At the DD-RSH-CAM level, the point defect P_O in cubic TiSrO3 (Pm-3m) shows a shortest P–O separation, defect charge +5 of 1.55 Å, a P displacement from the ideal lattice site, charge state +5 of 0.89 Å, a shortest P–O separation, defect charge +3 of 1.63 Å, a P displacement from the ideal lattice site, charge state +3 of 0.76 Å, a shortest P–Ti separation, defect charge -1 of 2.21 Å and a P displacement from the ideal lattice site, charge state -1 of 0.16 Å.

At the DD-RSH-CAM level, the point defect P_Ga in β-Ga2O3 (4i Wyckoff site, 4 O neighbours, mean distance 1.85 Å) shows a shortest P–O separation, defect charge +2 of 1.53 Å and a P displacement from the ideal lattice site, charge state +2 of 0.05 Å.

At the HSE06 hybrid DFT level, P on Ba's site in tetragonal BaTiO3 (P4mm) (remark: the perfect host is probably unstable at 0 K; this charge state isn't settled) shows a shortest P–O separation, defect charge +3 of 1.45 Å, a P displacement from the ideal lattice site, charge state +3 of 1.25 Å, a shortest P–O separation, defect charge +1 of 1.66 Å and a P displacement from the ideal lattice site, charge state +1 of 1.14 Å.

According to r2SCAN meta-GGA, the point defect P_O in WO3 (P21/c) (occupying 4e with 2 W neighbours at an average 1.97 Å) has a shortest P–O separation, defect charge +3 of 1.66 Å and a P displacement from the ideal lattice site, charge state +3 of 1.56 Å.

At the HSE06 hybrid DFT level, interstitial P in α-TeO2 (P41212) (remark: this charge state isn't settled) shows a shortest P–O separation, defect charge +5 of 1.52 Å, a shortest P–O separation, defect charge +3 of 1.51 Å, a shortest P–O separation, defect charge +1 of 1.54 Å and a shortest P–O separation, defect charge -1 of 1.55 Å.

At the r2SCAN meta-GGA level, interstitial P in α-quartz GeO2 (P3121) (remark: this charge state isn't settled) shows a shortest P–O separation, defect charge +5 of 1.50 Å, a shortest P–O separation, defect charge +4 of 1.53 Å, a shortest P–O separation, defect charge +2 of 1.61 Å, a shortest P–O separation, defect charge +1 of 1.54 Å and a shortest P–O separation, defect charge -1 of 1.54 Å.

At the DD-RSH-CAM level, the point defect P_Nb in B-Nb2O5 shows a shortest P–O separation, defect charge -2 of 1.57 Å and a P displacement from the ideal lattice site, charge state -2 of 0.51 Å.

According to r2SCAN meta-GGA, the point defect P_Ta in B-Ta2O5 has a shortest P–O separation, defect charge 0 of 1.50 Å, a P displacement from the ideal lattice site, charge state 0 of 1.62 Å, a shortest P–O separation, defect charge -2 of 1.61 Å and a P displacement from the ideal lattice site, charge state -2 of 0.43 Å.

At the HSE06 hybrid DFT level, the point defect P_Sn in tetragonal SnO shows a shortest P–O separation, defect charge +1 of 1.63 Å and a P displacement from the ideal lattice site, charge state +1 of 0.60 Å.

At the DD-RSH-CAM level, the point defect P_i in MgO (Fm-3m) (remark: this charge state isn't settled) shows a shortest P–O separation, defect charge +5 of 1.51 Å, a shortest P–O separation, defect charge +3 of 1.59 Å and a shortest P–O separation, defect charge -1 of 1.62 Å.

According to HSE06 hybrid DFT, P on F's site in rhombohedral YOF (R-3m) has a shortest P–O separation, defect charge +6 of 1.53 Å, a P displacement from the ideal lattice site, charge state +6 of 1.76 Å, a shortest P–O separation, defect charge +4 of 1.60 Å, a P displacement from the ideal lattice site, charge state +4 of 0.49 Å, a shortest P–O separation, defect charge +2 of 1.68 Å and a P displacement from the ideal lattice site, charge state +2 of 0.44 Å.

At the HSE06 hybrid DFT level, the point defect P_O in HfSiO4 (I41/amd) shows a shortest P–O separation, defect charge +5 of 1.54 Å, a P displacement from the ideal lattice site, charge state +5 of 1.38 Å, a shortest P–O separation, defect charge +3 of 1.66 Å, a P displacement from the ideal lattice site, charge state +3 of 1.26 Å, a shortest P–O separation, defect charge +1 of 1.74 Å and a P displacement from the ideal lattice site, charge state +1 of 0.71 Å.

At the r2SCAN meta-GGA level, the point defect P_i in anatase (TiO2) shows a shortest P–O separation, defect charge +5 of 1.57 Å.

At the r2SCAN meta-GGA level, the point defect P_Sc in cubic Sc2O3 (Wyckoff 8a site, 6-fold coordinated by O, mean neighbour distance 2.12 Å) shows a shortest P–O separation, defect charge +2 of 1.76 Å, a P displacement from the ideal lattice site, charge state +2 of 0.00 Å, a shortest P–O separation, defect charge 0 of 1.68 Å and a P displacement from the ideal lattice site, charge state 0 of 0.43 Å.

At the r2SCAN meta-GGA level, P on O's site in HfZrO4 (P21) (an ordered alloy, on the 2a site with 2 Zr + 1 Hf + 1 O neighbours at a mean 2.21 Å) shows a shortest P–O separation, defect charge +5 of 1.59 Å, a P displacement from the ideal lattice site, charge state +5 of 1.42 Å, a shortest P–O separation, defect charge +3 of 1.65 Å, a P displacement from the ideal lattice site, charge state +3 of 1.14 Å, a shortest P–O separation, defect charge +1 of 1.74 Å and a P displacement from the ideal lattice site, charge state +1 of 0.76 Å.

According to r2SCAN meta-GGA, the point defect P_Zr in ZrSiO4 (I41/amd) has a shortest P–O separation, defect charge -3 of 1.81 Å and a P displacement from the ideal lattice site, charge state -3 of 0.50 Å.

At the DD-RSH-CAM level, the point defect P_Si in Si2ON2 (Cmc21) shows a shortest P–O separation, defect charge +1 of 1.54 Å, a P displacement from the ideal lattice site, charge state +1 of 0.04 Å, a shortest P–O separation, defect charge -1 of 1.58 Å and a P displacement from the ideal lattice site, charge state -1 of 1.18 Å.

At the HSE06 hybrid DFT level, the point defect P_i in bixbyite In2O3 shows a shortest P–O separation, defect charge +5 of 1.53 Å, a shortest P–O separation, defect charge +4 of 1.53 Å and a shortest P–O separation, defect charge +3 of 1.60 Å.

At the HSE06 hybrid DFT level, the point defect P_i in B4 ZnO (remark: the guest may have taken a host atom's site) shows a shortest P–O separation, defect charge +5 of 1.55 Å and a shortest P–O separation, defect charge +4 of 1.55 Å.

At the r2SCAN meta-GGA level, the point defect P_Nb in rhombohedral NbLiO3 (R3c) (remark: this charge state isn't settled) shows a shortest P–O separation, defect charge -2 of 1.64 Å and a P displacement from the ideal lattice site, charge state -2 of 0.35 Å.

According to r2SCAN meta-GGA, P on O's site in monoclinic HfO2 (P21/c) (on the 4e site with 3 Hf + 1 O neighbours at a mean 2.19 Å) has a shortest P–O separation, defect charge +5 of 1.58 Å, a P displacement from the ideal lattice site, charge state +5 of 1.34 Å, a shortest P–O separation, defect charge +3 of 1.66 Å, a P displacement from the ideal lattice site, charge state +3 of 1.33 Å, a shortest P–O separation, defect charge +1 of 1.79 Å and a P displacement from the ideal lattice site, charge state +1 of 1.33 Å.

According to r2SCAN meta-GGA, the point defect P_O in rutile SnO2 has a shortest P–O separation, defect charge +5 of 1.61 Å, a P displacement from the ideal lattice site, charge state +5 of 1.63 Å, a shortest P–O separation, defect charge +3 of 1.64 Å, a P displacement from the ideal lattice site, charge state +3 of 1.35 Å, a shortest P–O separation, defect charge +1 of 1.72 Å and a P displacement from the ideal lattice site, charge state +1 of 0.90 Å.

According to r2SCAN meta-GGA, the point defect P_Y in Al5Y3O12 garnet has a shortest P–O separation, defect charge +2 of 1.53 Å, a P displacement from the ideal lattice site, charge state +2 of 1.08 Å, a shortest P–O separation, defect charge 0 of 1.69 Å and a P displacement from the ideal lattice site, charge state 0 of 0.80 Å.

According to HSE06 hybrid DFT, the point defect P_O in monoclinic ZrO2 (Wyckoff 4e, neighbour shell 3 × Zr + 1 × O, d_avg = 2.21 Å) has a shortest P–O separation, defect charge +5 of 1.57 Å, a P displacement from the ideal lattice site, charge state +5 of 1.33 Å, a shortest P–O separation, defect charge +3 of 1.64 Å, a P displacement from the ideal lattice site, charge state +3 of 1.36 Å, a shortest P–O separation, defect charge +1 of 1.74 Å and a P displacement from the ideal lattice site, charge state +1 of 1.38 Å.